r²SCAN run on tetragonal Pb2Lu2O5 (space group P-4m2) finished: total magnetic moment per atom = 0.00 μ_B/atom